Rh3Sb2 [P-6m2], (0001) surface, sites: 2 by RPA, on RPBE's structures => ΔE_ads of CO at the RPA level -2.32 eV
orthorhombic BaRh₃Si₂(101) [Imma, No. 74] by RPA, on RPBE's structures => ΔE_ads of CO at the RPA level -1.75 eV
rhombohedral Sr₂IrSi(0001) [R3m, No. 160] by RPA, on RPBE's structures => ΔE_ads of CO at the RPA level -0.51 eV
cubic Ca₄Rh₇Sb₆(110) [Im3̄m, No. 229] by RPA, on RPBE's structures => ΔE_ads of CO at the RPA level -2.05 eV
Hf3Co2Si3 [Cmcm], (001) surface by RPA, on RPBE's structures => ΔE_ads of CO at the RPA level -1.67 eV
orthorhombic TiMoAs₂(110) [Pmc2₁, No. 26], sites: 2 by RPA, on RPBE's structures => ΔE_ads of CO at the RPA level -1.28 eV
trigonal Pt₂Ga₃(112̄0) [P3̄m1, No. 164] by RPA, on RPBE's structures => ΔE_ads of CO at the RPA level -0.59 eV
CsCl-type MgRh(110) [Pm3̄m, No. 221] by RPA, on RPBE's structures => ΔE_ads of CO at the RPA level -1.72 eV
cubic MgRh₂Ge(110) [Fm3̄m, No. 225] by RPA, on RPBE's structures => ΔE_ads of CO at the RPA level -1.45 eV
hexagonal Ta₅Si₃N(101̄0) [P6₃/mcm, No. 193] by RPA, on RPBE's structures => ΔE_ads of CO at the RPA level -1.71 eV
rhombohedral Si₂BAs(112̄0) [R3m, No. 160], sites: 2 by RPA, on RPBE's structures => ΔE_ads of CO at the RPA level -1.07 eV
orthorhombic BaPdIn(100) [Pbcm, No. 57] by RPA, on RPBE's structures => ΔE_ads of CO at the RPA level -0.87 eV